First-principles data

At the r²SCAN level, the (010) face of palladium boride (Pd3B) [Pnma] (outermost layer Pd, subsurface PdB) shows a shift of the outer Pd atoms toward the vacuum, relative to the slab midplane of -0.07 Å.
According to r²SCAN, a (111)-oriented L21 Zr2TiAl surface (outermost layer half a layer of Al, subsurface Zr) has a shift of the outer Al atoms toward the vacuum, relative to the slab midplane of -0.40 Å.
At the r²SCAN level, a (100)-oriented LaZnSbO surface [P4/nmm] (outermost layer LaZnSbO, subsurface LaZnSbO) shows a shift of the outer La atoms toward the vacuum, relative to the slab midplane of -0.24 Å, a shift of the outer Zn atoms toward the vacuum, relative to the slab midplane of -0.27 Å, a shift of the outer Sb atoms toward the vacuum, relative to the slab midplane of 0.24 Å and a shift of the outer O atoms toward the vacuum, relative to the slab midplane of -0.24 Å.
According to r²SCAN, a (100)-oriented LaAsS surface [Pnma] (outermost layer S, subsurface La) has a shift of the outer S atoms toward the vacuum, relative to the slab midplane of 0.05 Å.
According to r2SCAN+rVV10, the (101) face of barium sulfide (BaS3) [P-421m] (outermost layer S, subsurface Ba) has a shift of the outer S atoms toward the vacuum, relative to the slab midplane of 0.02 Å.
According to r2SCAN+rVV10, the (10-11) face of calcium indium arsenide (CaIn2As2) [R-3m] (outermost layer In, subsurface As) has a shift of the outer In atoms toward the vacuum, relative to the slab midplane of -0.36 Å.
According to r²SCAN, a (100)-oriented C15 ZrFe2 surface (outermost layer half a layer of Zr, subsurface 2 Fe) has a shift of the outer Zr atoms toward the vacuum, relative to the slab midplane of -0.20 Å.
At the r²SCAN level, the (01-12) surface of Nb7Co6 [R-3m] (ending in NbCo2 over Nb) shows a shift of the outer Co atoms toward the vacuum, relative to the slab midplane of -0.05 Å and a shift of the outer Nb atoms toward the vacuum, relative to the slab midplane of -0.22 Å.